Calculated properties

Formula	Case	Method	Remark	Harmonic Gibbs free energy of adsorption at 10 Pa and 200 °C [eV]	Harmonic Gibbs free energy of adsorption at 10 Pa and 300 °C [eV]	Harmonic Gibbs free energy of adsorption at 10 Pa and 400 °C [eV]
adsorbed HI on the Ni-terminated (100) surface of δ-Ni2Si (axis convention b < a < c)	-	rev-vdW-DF2	this method missed its lab check on binding energies	0.30	0.51	0.72
adsorbed CH4 on the Al-terminated γ-TiAl(110) surface	-	rev-vdW-DF2	this method missed its lab check on binding energies	0.68	0.83	0.98
AlI3 adsorbate on Mo(111)	-	r²SCAN+rVV10//rev-vdW-DF2	the same calculation in rev-vdW-DF2 missed its lab check on binding energies	-3.73	-3.46	-3.20
Ni(CH2CHCH2)Cp adsorbed on Al/Ni-terminated NiAl(110)	-	rev-vdW-DF2	this method missed its lab check on binding energies	0.66	0.91	1.15
HF bound to the silicon-terminated (10-11) face of hexagonal-phase MoSi2	-	RPBE//rev-vdW-DF2	the same calculation in rev-vdW-DF2 missed its lab check on binding energies	0.85	1.04	1.22
CH3Br on Si-terminated TaSi2(10-12)	-	r²SCAN+rVV10//rev-vdW-DF2	the same calculation in rev-vdW-DF2 missed its lab check on binding energies	0.63	0.85	1.07
C2H2 on the Ru/Si-terminated CsCl-type RuSi(110) surface	-	optB88-vdW//rev-vdW-DF2	the same calculation in rev-vdW-DF2 missed its lab check on binding energies	-0.47	-0.21	0.05
Al(C2H5)Br2 adsorbed on Al/Sc-terminated Al3Sc(111)	-	RPBE//rev-vdW-DF2	the same calculation in rev-vdW-DF2 missed its lab check on binding energies; some starts fell apart, so it may be short-lived	0.44	0.71	0.98
H2O on Al-terminated RuAl(100)	-	r²SCAN+rVV10//rev-vdW-DF2	the same calculation in rev-vdW-DF2 missed its lab check on binding energies	0.41	0.62	0.83
SiCl4 adsorbate on Co(0001)	-	rev-vdW-DF2	this method missed its lab check on binding energies	0.74	0.97	1.20
adsorbed CH2NH on the Si-terminated (011) facet of IrSi (axes chosen so that b < a < c)	-	RPBE//rev-vdW-DF2	the same calculation in rev-vdW-DF2 missed its lab check on binding energies	0.42	0.70	0.97
Al(C2H5)2Cl/CoAl(110) with mixed Al/Co termination	-	optB88-vdW//rev-vdW-DF2	the same calculation in rev-vdW-DF2 missed its lab check on binding energies	-0.41	-0.12	0.16
cyclo-CH2CH2CH2CH2CH2_ads at the Ru(10-15) surface	-	rev-vdW-DF2	this method missed its lab check on binding energies	0.41	0.66	0.91
HfI3 adsorbate on the Si termination of HfSi(210) (axis convention b < c < a)	-	optB88-vdW//rev-vdW-DF2	the same calculation in rev-vdW-DF2 missed its lab check on binding energies	-2.94	-2.66	-2.37
CH3NH2 on Si-terminated C54-TiSi2(111)	-	rev-vdW-DF2	this method missed its lab check on binding energies	0.43	0.68	0.93
adsorbed HCN on the Si-terminated (011) facet of PtSi (axes chosen so that b < a < c)	-	optB88-vdW//rev-vdW-DF2	the same calculation in rev-vdW-DF2 missed its lab check on binding energies	0.10	0.35	0.60
MoI3 on Si-terminated Mo3Si(110)	-	RPBE//rev-vdW-DF2	the same calculation in rev-vdW-DF2 missed its lab check on binding energies	-1.82	-1.52	-1.22
SiH3N(C(CH3)(NCH3))(CH3) adsorbed on Ni/Si-terminated NiSi(010) (axes b < a < c)	-	rev-vdW-DF2	this method missed its lab check on binding energies	-0.51	-0.17	0.16
Al(CH3)I2 adsorbed on Al-terminated Al3Ta(110)	-	r²SCAN+rVV10//rev-vdW-DF2	the same calculation in rev-vdW-DF2 missed its lab check on binding energies	-0.91	-0.63	-0.36
SiO adsorbed on Si-terminated t-WSi2(112)	-	RPBE//rev-vdW-DF2	the same calculation in rev-vdW-DF2 missed its lab check on binding energies	-0.75	-0.51	-0.26
CH2CH2CH2CHCH ring adsorbed on Si/Ti-terminated Ti5Si3(0001)	-	optB88-vdW//rev-vdW-DF2	the same calculation in rev-vdW-DF2 missed its lab check on binding energies; the program warned about an electronic state	-0.61	-0.33	-0.05
CH3 adsorbate on Rh(111)	-	optB88-vdW//rev-vdW-DF2	the same calculation in rev-vdW-DF2 missed its lab check on binding energies	-0.80	-0.55	-0.31
tmeda adsorbed on Si-terminated CoSi2(111)	tmeda: tetramethylethylenediamine	optB88-vdW//rev-vdW-DF2	the same calculation in rev-vdW-DF2 missed its lab check on binding energies	-0.14	0.16	0.46
SiI3CH3 on Si-terminated NbSi2(10-12)	-	rev-vdW-DF2	this method missed its lab check on binding energies; an adsorbed state has a lower form, perhaps behind a barrier	0.58	0.85	1.11